DFT results

When YNiGa₂ [Cmcm] is calculated with PBE, the calculated band gap is 0.00 eV.
We ran r2SCAN on KBaBiCl₆ [P3̄1c] and found that its calculated band gap is 4.58 eV.
When V(OH)2 [P-3m1] is calculated with r2SCAN, the calculated band gap is 1.20 eV.
When MoSbSe₂ [P3m1] is calculated with HSE06, the calculated band gap is 1.64 eV.
When Cu₂PdBr₆ [P3̄] is calculated with HSE06, the calculated band gap is 0.93 eV.
In the lab, ZnSnP2 (I-42d) shows a band gap of 1.66 eV (298 K, direct). We ran evGW0 on chalcopyrite ZnSnP2 [I-42d] and found that its calculated band gap is 1.80 eV.
We ran r2SCAN on Ba₂Ni₃O₅ [I4̄m2] and found that its calculated band gap is 0.70 eV.
We ran PBE on Ir₃Be₅ [Cmmm] and found that its calculated band gap is 0.00 eV.